Computed values

1. HfZr2C3 (space group P3m1), under biaxial strain of +1.6% in the (0001) plane, other dimensions fixed: RS-DDH calculated band gap Eg 0.76 eV